First-principles data

TiHfGeSi3 (space group C2) by DFT (PBE) → enthalpy of formation -0.47 eV/atom
η2-CuAl (space group C2/m), neutral vacancy on the Al sublattice (next to 3 Al and 8 Cu), simulation box of 30 atoms by DFT-LDA → density of states within about 0.4 eV of the Fermi energy 0.238 states/eV per atom
BiSbTeSe2, 2D form by PET-OMat-S (machine-learned potential) → mixing enthalpy ΔH_mix with respect to BiSbTe3 and BiSbSe3 in the same 2D structure 12.38 meV per atom
KNaTaAsO6 (space group F-43m) by r2SCAN meta-GGA → enthalpy of formation -2.18 eV/atom